DFT results

At the r2SCAN meta-GGA level, an O atom (bonded to 2 In, 1 Ga and 1 Zn; 3.54 Å from the defect) at an O vacancy (charge 0; the missing O was bonded to 2 In and 2 Ga; nearest metals In at 1.6 Å, Ga at 2.0 Å, Ga at 2.4 Å, In at 2.6 Å and Zn at 2.9 Å) in non-crystalline InGaZnO4 (remark: not checked against measurements; a learned potential made the glass; with the core hole its sign may differ) shows an initial-state O 1s core-level binding energy shift relative to the O average in the defect-free film of 0.05 eV and an O 1s BE shift (initial state only, same atom, defective minus pristine) of 0.04 eV.